{"formula": "ordered SnS0.5Se0.5", "sg": "Amm2", "xc": "rev-vdW-DF2", "average volume per atom [Å3/atom]": 25.5}
{"formula": "Cd3Se2Te", "sg": "Cmc2_1", "case": "biaxially strained by -2% in the (010) plane", "xc": "SevenNet-l3i5+D3(BJ) (machine-learned potential)", "average volume per atom [Å3/atom]": 30.0}
{"formula": "Pb4FeRuTa2O12", "sg": "I4/mmm", "case": "ε_[100] = -3%, uniaxial", "xc": "PBEsol", "average volume per atom [Å3/atom]": 12.6}
{"formula": "ScInAl2O6", "sg": "P-3m1", "case": "at 6 GPa", "xc": "PBEsol", "lattice parameter a [Å]": 3.210, "length of lattice vector c [Å]": 11.59, "mass per unit volume [g/cm³]": 4.974, "avg. NN distance r_NN [Å]": 1.906, "shortest In–X distance (X in the first shell) [Å]": 2.152, "longest In bond length in the first coordination shell [Å]": 2.152}
{"formula": "KBiZr2O6", "sg": "C2/m", "case": "-0.75% biaxial strain in the (010) plane", "xc": "PBE", "average volume per atom [Å3/atom]": 18.5}
{"formula": "Bi4OSe5", "case": "freestanding sheet", "xc": "r2SCAN", "remark": "doubtful: it includes the strain energy of another functional's geometry", "ΔH_f [eV atom⁻¹]": -0.49}
{"formula": "RbFeTe2", "sg": "C2/c", "xc": "HSE06", "net magnetic moment μ [Bohr magnetons per atom]": 0.00}
{"formula": "ordered Mg0.4Zn0.6O", "sg": "Imm2", "xc": "PBEsol", "average volume per atom [Å3/atom]": 11.9}
{"formula": "SrCaRu2O6", "sg": "Amm2", "case": "-3% uniaxial strain along [010], other dimensions held", "xc": "PBEsol", "avg. NN distance r_NN [Å]": 2.052, "shortest O–X distance (X in the first shell) [Å]": 1.929, "longest O bond length in the first coordination shell [Å]": 2.005}
{"formula": "ordered CaMo0.5W0.5O4", "sg": "I-4", "xc": "PBE", "average volume per atom [Å3/atom]": 13.4}
{"formula": "ZrNbF6", "sg": "Fm-3m", "case": "+3% biaxial (001) strain at constant perpendicular cell length", "xc": "PBE", "DOS near E_F (about ±0.2 eV) [states/eV per atom]": 1.183, "strain energy [meV/atom]": 25.36, "direction-averaged in-plane stress σ_ip (positive for tension) [GPa]": 6.723}
{"formula": "ordered Sn0.25Si0.25Ge0.5", "sg": "I-42d", "case": "biaxially strained by -3% in the (001) plane", "xc": "PET-OMAD-S (machine-learned potential)", "strain energy [meV/atom]": 12.95, "direction-averaged in-plane stress σ_ip (positive for tension) [GPa]": -2.971}